SnO (tin monoxide), 2D form, +1.5% uniaxial strain in its plane, at right angles to a shortest lattice vector by PET-OMat-S (machine-learned potential) → energy relative to the unstrained cell -0.026 meV/atom, uniaxial stress, positive in tension 0.014 N/m
Sn5S9Se, 2D form, +3% biaxial strain in its plane by MACE-MPA-0+D3(BJ) (machine-learned potential) → energy relative to the unstrained cell 20.10 meV/atom, mean in-plane stress, positive in tension 2.504 N/m
HfTiO4 (hafnium titanate) [C2], +2% biaxial strain in the (001) plane, other dimensions held by optB88-vdW → energy relative to the unstrained cell 11.11 meV/atom, mean in-plane stress, positive in tension 6.466 GPa
Hg2SSe [P3m1], +1% biaxial strain in the (0001) plane by DFT (PBEsol) → energy relative to the unstrained cell 1.428 meV/atom, mean in-plane stress, positive in tension 0.868 GPa
KNaTiO3 [C2/c], -1.5% uniaxial strain along [010] by DFT (PBEsol) → energy relative to the unstrained cell 1.011 meV/atom, uniaxial stress, positive in tension -1.362 GPa
Pd3Ru2PtSi3 [Amm2], +1% biaxial strain in the (001) plane by MACE-MPA-0 (machine-learned potential) → energy relative to the unstrained cell 1.856 meV/atom, mean in-plane stress, positive in tension 2.083 GPa
Ti5Mo2C3N4 [Cm], -3% biaxial strain in the (001) plane by MACE-MPA-0 (machine-learned potential) → energy relative to the unstrained cell 37.68 meV/atom, mean in-plane stress, positive in tension -21.37 GPa
Cu2ZnSnSSe3 [Cm], +1% biaxial strain in the (001) plane by PBEsol+D3(BJ) → energy relative to the unstrained cell 0.936 meV/atom, mean in-plane stress, positive in tension 0.728 GPa